Computed values

TiHfLaKO6 (Pmm2), (100) biaxial strain, ε = +1.2%
functional: DFT (PBEsol)
conduction-band effective mass: 1.26 m_0

CaPbHf2O6 (Amm2)
functional: mBJ
remark: doubtful
conduction-band effective mass: 1.37 m_0

InGaN2 (Cm)
functional: DFT (PBE)
conduction-band effective mass: 0.05 m_0

Al2GaInO6 (Cm), (010) biaxial strain, ε = -3%
functional: DFT (PBEsol)
conduction-band effective mass: 0.30 m_0

cubic potassium hexabromoplatinate(IV), [110], [001] shear strain component = +1.2%
functional: DFT (r2SCAN)
conduction-band effective mass: 0.47 m_0

24R-SiC (R3m)
functional: DFT (PBEsol)
conduction-band effective mass: 0.45 m_0
expt.: SiC (alpha, wurtzite, P63mc): electron mass = 0.6 m_e (300 K)

AlGaPSb (Pm)
functional: DFT (LDA)
remark: doubtful
conduction-band effective mass: 0.15 m_0

SnSi6C7 (R3m), under 4 GPa
functional: DFT (r2SCAN)
conduction-band effective mass: 0.44 m_0

sodium oxide (Na2O) (Pnma), +2% [100] uniaxial strain
functional: DFT (PBE)
conduction-band effective mass: 0.29 m_0

Sn2HfSr3O9 (P4/mmm)
functional: mBJ
conduction-band effective mass: 0.35 m_0

MgZn7O8 (Pm), -0.5% uniaxial strain along [001]
functional: DFT (PBEsol)
conduction-band effective mass: 0.16 m_0

Mn3HgS3Se (Pm)
functional: DFT (PBE)
remark: doubtful
conduction-band effective mass: 0.88 m_0

rock-salt cesium iodide
functional: PBE+D3
conduction-band effective mass: 0.36 m_0
expt.: CsI (CsCl type, Pm-3m): electron mass = 0.96 m_e (polaron mass)

GaYO3 (C2/m)
functional: DFT (PBE)
conduction-band effective mass: 0.39 m_0

Ga4TeSe2S (R3m), +2.4% biaxial strain in the (0001) plane
functional: PBE+D3
remark: doubtful: the gap is so narrow that the bands may be inverted
conduction-band effective mass: 0.09 m_0

LaAuTi2O6 (P4/mmm)
functional: DFT (PBE)
conduction-band effective mass: 0.42 m_0